Simulation summary

## GaSiO$_{3}$ in P$\bar{3}$1m
HSE06+BSE results
index of refraction at 589 nm (excitons included): 1.864

## Li$_{4}$OBr$_{2}$ in I4/mmm, under uniaxial strain of +2.25% in the [110] direction, other dimensions fixed
HSE06+BSE results
index of refraction at 589 nm (excitons included): 2.014

## ordered Cs$_{0.75}$Rb$_{0.25}$Br in Cmmm
HSE06+BSE results
index of refraction at 589 nm (excitons included): 1.780

## Ba2SeH2 in P-3m1
HSE06+BSE results
index of refraction at 589 nm (excitons included): 2.391

## 3C-silicon carbide, (110) biaxial strain, ε = +1.5%
HSE06+BSE results
index of refraction at 589 nm (excitons included): 2.768
lab value: unstrained SiC (β, F-43m): refractive index = 2.647 (at 589 nm)

## InGaAl2N4 in I-42m, No. 121
G0W0+BSE results
index of refraction at 589 nm (excitons included): 2.348

## zinc blende aluminum nitride, sheared by +3.38% between the [110] and [001] axes
G0W0+BSE results
index of refraction at 589 nm (excitons included): 2.235
lab value: unstrained AlN (P63mc): refractive index = 2.15 (at 413.3 nm)

## cubic boron phosphide, -3.6% biaxial (111) strain at constant perpendicular cell length
G0W0+BSE results
index of refraction at 589 nm (excitons included): 3.206
lab value: unstrained BP (F-43m): refractive index = 3.34 (at 458 nm, 298 K, Brewster angle)

## Ra2LaSbO6 in R-3, -1.5% uniaxial strain along [11-20]
HSE06+BSE results
index of refraction at 589 nm (excitons included): 2.127

## LaLuY$_{2}$O$_{6}$ in Pm, +0.5% strain applied along the [100] axis
HSE06+BSE results
index of refraction at 589 nm (excitons included): 2.147

## Al$_{2}$Si$_{2}$O$_{7}$ in C2/m
HSE06+BSE results
index of refraction at 589 nm (excitons included): 1.754
lab value: Al2Si2O7 (high-pressure phase): refractive index = 1.757 (at 589 nm, mean index, synthesised above about 100 kbar, possible OH content)

## post-perovskite magnesium metasilicate, +2% strain applied along the [010] axis
HSE06+BSE results
index of refraction at 589 nm (excitons included): 1.859
lab value: unstrained MgSiO3 (clinoenstatite): refractive index = 1.654 (at 589 nm, single listed index)

## GaAl$_{2}$BN$_{4}$ in I$\bar{4}$, external pressure of 4 GPa
HSE06+BSE results
index of refraction at 589 nm (excitons included): 2.275

## InCdGaF$_{6}$ in P312, (0001) biaxial strain, ε = +3.6%
G0W0+BSE results
index of refraction at 589 nm (excitons included): 1.632

## Sr$_{3}$Sc$_{2}$O$_{5}$S in P4/mmm
HSE06+BSE results
index of refraction at 589 nm (excitons included): 2.169

## BeZnTe$_{2}$ in R3m
HSE06+BSE results
index of refraction at 589 nm (excitons included): 3.168

## ordered Al$_{0.5}$In$_{0.5}$O in I4mm
HSE06+BSE results
index of refraction at 589 nm (excitons included): 2.487

## InGaAl2O6 in R-3, +1% strain along the [0001] axis, no transverse cell relaxation
HSE06+BSE results
index of refraction at 589 nm (excitons included): 1.958

## Be$_{3}$Zn$_{3}$S$_{5}$Se in P3m1, +2% biaxial (0001) strain at constant perpendicular cell length
HSE06+BSE results
index of refraction at 589 nm (excitons included): 2.509

## Ba2ZrSnO6 in Fm-3m
G0W0+BSE results
index of refraction at 589 nm (excitons included): 2.125

## MgS (magnesium sulfide) in P4$_{2}$/mnm
HSE06+BSE results
index of refraction at 589 nm (excitons included): 2.190
lab value: MgS (B1, Fm-3m): refractive index = 2.271 (at 589 nm)

## Ge3SnO8 in C2/m
HSE06+BSE results
index of refraction at 589 nm (excitons included): 2.048

## Li$_{7}$O$_{2}$I$_{3}$ in I4/mmm, constrained to the Li$_{7}$O$_{2}$Br$_{3}$ lattice
HSE06+BSE results
index of refraction at 589 nm (excitons included): 2.335

## BeS in P42/mnm
HSE06+BSE results
index of refraction at 589 nm (excitons included): 2.385